First-principles data

Calculations on CrMoN₂ (space group P3m1, No. 156) with MACE-MPA-0 (machine-learned potential) yield a shear modulus (Hill average) of 171.3 GPa, a Young's modulus (Hill average) of 444.4 GPa, an elastic constant C11 of 564.7 GPa, an elastic constant C12 of 238.3 GPa, an elastic constant C13 of 240.6 GPa and an elastic constant C33 of 745.2 GPa.

Calculations on AlInGa₄N₆ (space group Cm, No. 8) with SevenNet-l3i5+D3(BJ) (machine-learned potential) yield a shear modulus (Hill average) of 86.41 GPa, a Young's modulus (Hill average) of 222.2 GPa, a highest zone-centre vibration of the computed cell of 677.8 cm⁻¹ and an energy of mixing from InGa2N3 and AlGa2N3 in the Cmc21 structure of 17.35 meV/atom.

Calculations on antiperovskite Ca3SnO (space group Pm-3m) with PBE (remark: doubtful) yield a shear modulus (Hill average) of 44.40 GPa, a Young's modulus (Hill average) of 105.8 GPa, an elastic constant C11 of 105.5 GPa, an elastic constant C12 of 33.00 GPa, an elastic constant C44 of 50.84 GPa and a Poisson's ratio (Hill average) of 0.192.

Calculations on Li₂CuMoWO₈ (space group P1, No. 1) with PET-OMat-S (machine-learned potential) yield a shear modulus (Hill average) of 45.25 GPa, a Young's modulus (Hill average) of 113.9 GPa, a highest zone-centre vibration of the computed cell of 830.2 cm⁻¹, an energy of mixing from Li2CuW2O8 and Li2CuMo2O8 in the P-1 structure of 4.045 meV/atom, a Poisson's ratio (Hill average) of 0.258 and a longitudinal speed of sound in a polycrystal of 5.010 km/s.

With PET-MAD-S 1.6 (machine-learned potential), we obtain for PbCdTe₂ (space group R3̄m, No. 166) a shear modulus (Hill average) of 17.73 GPa, a Young's modulus (Hill average) of 46.83 GPa, an elastic constant C11 of 65.40 GPa, an elastic constant C12 of 33.65 GPa, an elastic constant C13 of 32.37 GPa and an elastic constant C33 of 63.36 GPa.

With MACE-MPA-0 (machine-learned potential), we obtain for WAlN2 (space group P3m1) a shear modulus (Hill average) of 73.43 GPa, a Young's modulus (Hill average) of 199.1 GPa, an elastic constant C11 of 345.9 GPa, an elastic constant C12 of 195.1 GPa, an elastic constant C13 of 170.2 GPa and an elastic constant C33 of 310.0 GPa.

Calculations on MgCd₂TeS₂ (space group Cc, No. 9) with PET-MAD-S 1.6 (machine-learned potential) yield a shear modulus (Hill average) of 16.59 GPa, a Young's modulus (Hill average) of 44.85 GPa, a highest zone-centre vibration of the computed cell of 328.7 cm⁻¹, an energy of mixing from MgCd2S3 and MgCd2Te3 in the Imm2 structure of 20.32 meV/atom, a Poisson's ratio (Hill average) of 0.351 and a longitudinal speed of sound in a polycrystal of 4.030 km/s.

Calculations on SrCaMg₂O₈ (space group P1̄, No. 2) with SevenNet-0 (machine-learned potential) yield a shear modulus (Hill average) of 33.14 GPa, a Young's modulus (Hill average) of 87.14 GPa, a highest zone-centre vibration of the computed cell of 882.9 cm⁻¹, an energy of mixing from CaMgO4 and SrMgO4 in the P21/c structure of -3.798 meV/atom, a Poisson's ratio (Hill average) of 0.315 and a longitudinal speed of sound in a polycrystal of 5.870 km/s.

With PET-OMAD-S (machine-learned potential), we obtain for Ag₂InN₂I (space group I4̄m2, No. 119) a shear modulus (Hill average) of 24.54 GPa, a Young's modulus (Hill average) of 68.11 GPa, an elastic constant C11 of 165.6 GPa, an elastic constant C12 of 116.8 GPa, an elastic constant C13 of 61.69 GPa and an elastic constant C33 of 127.5 GPa.

With GFN1-xTB (tight binding), we obtain for Ga₅AlP₄As₂ (space group P3m1, No. 156) a shear modulus (Hill average) of 34.96 GPa, a Young's modulus (Hill average) of 89.13 GPa, an elastic constant C11 of 117.2 GPa, an elastic constant C12 of 46.48 GPa, an elastic constant C13 of 31.85 GPa and an elastic constant C33 of 139.3 GPa.

Calculations on TaNb5As3P3 (space group Cm) with MACE-MPA-0 (machine-learned potential) yield a shear modulus (Hill average) of 105.0 GPa, a Young's modulus (Hill average) of 267.9 GPa and a Poisson's ratio (Hill average) of 0.276.

With MACE-MPA-0 (machine-learned potential), we obtain for Si₆C₄SnGe (space group P1, No. 1) a shear modulus (Hill average) of 56.36 GPa, a Young's modulus (Hill average) of 147.7 GPa, a highest zone-centre vibration of the computed cell of 635.2 cm⁻¹, a Poisson's ratio (Hill average) of 0.311, a longitudinal speed of sound in a polycrystal of 7.144 km/s and a transverse speed of sound in a polycrystal of 3.744 km/s.